Simulation summary

- SiO2 in P6_122: r2SCAN formation energy per atom -3.05 eV atom⁻¹ [measured: SiO2 (amorphous, glass): formation enthalpy -903.49 kJ/mol]
- BaSnIr2O6 in C2/m: HSE06 formation energy per atom -1.45 eV atom⁻¹
- InAlO3 in Pnma: r2SCAN formation energy per atom -2.56 eV atom⁻¹
- AgGaTe2 in I-42d: r2SCAN formation energy per atom -0.34 eV atom⁻¹ [measured: formation enthalpy -119.6 kJ/mol (298 K, EMF)]
- Cd11Ge2Te11 in Pmm2: r²SCAN+rVV10 formation energy per atom -0.41 eV atom⁻¹
- Al3Ge in Cmcm, spin-restricted: r2SCAN formation energy per atom 0.09 eV atom⁻¹
- Hg3O in P3121: r²SCAN+D4 formation energy per atom -0.19 eV atom⁻¹
- MgAu2O4 in I41: r2SCAN formation energy per atom -0.97 eV atom⁻¹
- TeSeO4 in Ima2: HSE06 formation energy per atom -0.81 eV atom⁻¹
- K2Na5F in P-3m1: r2SCAN formation energy per atom -0.69 eV atom⁻¹
- Re4FeOs3 in P-6m2: r2SCAN formation energy per atom 0.01 eV atom⁻¹
- MgAg2Sn in Fm-3m: r2SCAN formation energy per atom -0.03 eV atom⁻¹
- Sr4Bi3PaO12 in P-1: r2SCAN formation energy per atom -2.49 eV atom⁻¹
- Hf2AlC MAX phase in P6_3/mmc: r2SCAN formation energy per atom -0.78 eV atom⁻¹
- Tm2PdSi3 in P6/mmm: r2SCAN formation energy per atom -0.93 eV atom⁻¹
- Ti2Ni2GeSi in P-4m2: r2SCAN formation energy per atom -0.78 eV atom⁻¹